First-principles data

According to GW (G0W0 from PBEsol), the neutral O vacancy in rhombohedral strontium hafnate (R-3, no. 148) (30-atom simulation cell) has a calculated widest gap near the Fermi level of 2.787 eV and a calculated gap between filled and empty levels of 2.596 eV. Experiment gives undoped SrHfO3 (cubic perovskite, Pm-3m) a band gap of 6.1 eV. According to B1WC, Ge incorporated on the B sublattice in trigonal Ba2BO3Br (P-3m1, no. 164) (sublattice concentration 1/6) has a calculated widest gap near the Fermi level of 2.158 eV, a calculated gap between filled and empty levels of 1.844 eV, a net spin moment of the cell of 1 μB and a largest spin moment on one atom of 0.291 μB.